interstitial hydrogen in amorphous indium gallium zinc oxide (In:Ga:Zn = 4:1:1), 174-atom sample no. 6 by r2SCAN (remark: a learned potential made the glass; not checked against measurements; the RPA puts such levels lower in energy) => thermodynamic transition level (+1/-1) below E<sub>C</sub> (most favorable site per charge state, only hydride configurations at q = -1) -1.40 eV